We ran PBEsol on the (010) surface of Pb4SnS5 [C2/m] (4.1 Å film) and found that its E_vac − E_CBM is 3.18 eV. When a 2D form of ZrS2Br2 is calculated with PBEsol, the E_vac − E_CBM is 4.59 eV. We ran HSE06 on a (001) slab of SrN [No. 12] (6.6 Å thick film) (remark: doubtful) and found that its E_vac − E_CBM is 1.45 eV. We ran HSE06 on the (11-20) surface of Ba2AuN [R3m] (4.0 Å film) and found that its E_vac − E_CBM is 1.49 eV. We ran HSE06+D3 on a 2D form of InGaSSe [No. 156] (4 layers thick) (remark: doubtful) and found that its E_vac − E_CBM is 4.35 eV. When a (110) slab of Cs2RbAsF6 [No. 225] (6.6 Å thick film) is calculated with optB88-vdW, the E_vac − E_CBM is 1.56 eV. We ran HISS on a (11-20) slab of Ca2SnTe3 [No. 164] (8.9 Å thick film) and found that its E_vac − E_CBM is 2.82 eV. We ran r²SCAN+D3(BJ) on a 2D form of SnSSe [No. 12] (2 layers thick) and found that its E_vac − E_CBM is 5.24 eV.